DFT results

* CMgZr3 in Pm-3m, cubic: MS2 (remark: doubtful: it includes the strain energy of another functional's geometry) formation energy from the elements -0.4 eV atom⁻¹
* Rb2HfCl2I4 in C2/m: DFT-r2SCAN formation energy from the elements -1.8 eV atom⁻¹
* In7P5As2 in R3m: r2SCAN+SOC (remark: doubtful: it includes the strain energy of another functional's geometry) formation energy from the elements -0.4 eV atom⁻¹
* F6FeV in R-3, rhombohedral: MS-PBEl (remark: doubtful: it includes the strain energy of another functional's geometry) formation energy from the elements -2.5 eV atom⁻¹
* Ag3SnF7 in Cm: r2SCAN+rVV10 formation energy from the elements -1.9 eV atom⁻¹
* W3VN4 in Pm: DFT-r2SCAN formation energy from the elements -0.4 eV atom⁻¹
* B4Hf3Ti in Pmm2, orthorhombic: DFT-HSE06 formation energy from the elements -0.8 eV atom⁻¹
* Hg4S2SeTe in I-42m, tetragonal: vdW-DF3-opt2 formation energy from the elements -0.1 eV atom⁻¹
* GeNb2Si7W2 in P4mm, tetragonal: MACE-MPA-0 (machine-learned potential) formation energy from the elements -0.4 eV atom⁻¹
* C3GeSnZr3 in Pmm2, orthorhombic: DFT (LDA) (remark: doubtful: it includes the strain energy of another functional's geometry) formation energy from the elements 0.0 eV atom⁻¹
* CaS2Sr in R-3m, rhombohedral: DFT (LDA) formation energy from the elements -2.3 eV atom⁻¹
* AlCOSc in R-3m, rhombohedral: DFT-r2SCAN formation energy from the elements -2.0 eV atom⁻¹
* Au2Cd5MgPt4 in I4/mmm, tetragonal: DFT-r2SCAN formation energy from the elements -0.4 eV atom⁻¹
* AlB6Hf2 in P6/mmm, hexagonal: MACE-MPA-0 (machine-learned potential) formation energy from the elements -0.6 eV atom⁻¹
* Al2GaN3 in Imm2, orthorhombic: DFT-PBEsol formation energy from the elements -1.2 eV atom⁻¹
* AuIr2Ti in P4/mmm, tetragonal: DFT-PBEsol formation energy from the elements -0.5 eV atom⁻¹